DFT results

## barium tin niobium oxide BaSnNb2O6 in P4/mmm, #123, cell parameters taken from PbSnNb2O6
PBEsol results
mean distance to the nearest neighbour: 2.177 Å
mean distance from the Ba site to its 12 nearest neighbours: 2.859 Å

## In2AlAs2Sb in Imm2, #44, ε = -3% along [001], all other strain components zero
PBEsol results
mean distance to the nearest neighbour: 2.575 Å
shortest distance from Sb to its first shell of neighbours: 2.624 Å
longest distance from Sb to its first shell of neighbours: 2.748 Å

## Cu4InBi intermetallic in R3m, #160, cell parameters taken from Au4InBi
PBEsol results
mean distance to the nearest neighbour: 2.914 Å
mean distance from the Cu site to its first shell of neighbours: 2.980 Å

## PtAg3 intermetallic in Pm-3m, #221
PBE results
mean distance to the nearest neighbour: 2.890 Å
lattice constant a: 4.087 Å
mean distance from the Ag site to its 12 nearest neighbours: 2.890 Å

## AsSbSe3, ultrathin sheet
PBEsol results
mean distance to the nearest neighbour: 2.717 Å
height between the outermost atoms: 6.629 Å
lattice constant a: 3.862 Å
mean distance from the As site to its 6 nearest neighbours: 2.717 Å

## half-Heusler MnAuSb, cell parameters taken from MnPtSb
PBEsol results
mean distance to the nearest neighbour: 2.659 Å
mean distance from the Au site to its 8 nearest neighbours: 2.659 Å

## RuCoNiAl6 intermetallic in P-3m1, #164, (0001) in-plane biaxial strain of +2%, no out-of-plane cell relaxation
PBEsol results
mean distance to the nearest neighbour: 2.464 Å
shortest distance from Ru to its first shell of neighbours: 2.509 Å
longest distance from Ru to its first shell of neighbours: 2.557 Å

## Ni3Cu3Sn2 in Pmm2, +3% shear strain between [010] and [001]
PBE results
mean distance to the nearest neighbour: 2.599 Å
shortest distance from Cu to its first shell of neighbours: 2.518 Å
longest distance from Cu to its first shell of neighbours: 2.953 Å

## Sc2In2GaN5 in Cm, +1.5% shear strain between [100] and [010]
r2SCAN results
mean distance to the nearest neighbour: 2.198 Å
shortest distance from Sc to its first shell of neighbours: 2.190 Å
longest distance from Sc to its first shell of neighbours: 2.350 Å

## K2SbNbO6 in Pm, +1.5% shear strain between [100] and [010]
r2SCAN results
mean distance to the nearest neighbour: 2.115 Å
shortest distance from Sb to its first shell of neighbours: 1.977 Å
longest distance from Sb to its first shell of neighbours: 2.004 Å

## chromium tantalate (CrTaO4) in I41md, #109, (001) in-plane biaxial strain of +3%, no out-of-plane cell relaxation
PBEsol results
mean distance to the nearest neighbour: 1.968 Å
shortest distance from Cr to its first shell of neighbours: 1.995 Å
longest distance from Cr to its first shell of neighbours: 2.044 Å

## MoW2 intermetallic in I4/mmm, #139, cell parameters taken from NbW2
PBEsol results
mean distance to the nearest neighbour: 2.761 Å
mean distance from the Mo site to its 8 nearest neighbours: 2.761 Å